Simulation summary

Q: What does r2SCAN give for CuLuB4 (Cmmm)?
A: The shear modulus is 122 GPa and the Young's modulus is 302 GPa.

Task: estimate the r2SCAN result for SnAgPr (P63mc).
Answer: shear modulus 41 GPa and Young's modulus 104 GPa

Q: What does r2SCAN give for Au2ZnO4 (C2/c)?
A: The shear modulus is 48.3 GPa and the Young's modulus is 128 GPa.

Q: What does r2SCAN give for GdCo2RhB2 (Cmmm)?
A: The shear modulus is 120.8 GPa.

Task: estimate the r2SCAN+rVV10 result for Sn5SiO12P2 (Cc).
Answer: shear modulus 18.8 GPa and Young's modulus 43 GPa

Q: What does r2SCAN give for Fe3Cr2B4 (Immm)?
A: The shear modulus is 175 GPa and the Young's modulus is 412 GPa.

Task: estimate the r2SCAN+rVV10 result for SrSbS2Cl (Pnma).
Answer: shear modulus 16.4 GPa and Young's modulus 42.7 GPa

Q: What does r2SCAN+rVV10 give for InScO2 (R-3m)?
A: The shear modulus is 71 GPa and the Young's modulus is 181 GPa.

Task: estimate the PBEsol result for Tc3UC (Pm-3m).
Answer: shear modulus 125 GPa and Young's modulus 326 GPa

Task: estimate the PBEsol result for MgRh4Al3 (P4/mmm).
Answer: shear modulus 108 GPa and Young's modulus 270 GPa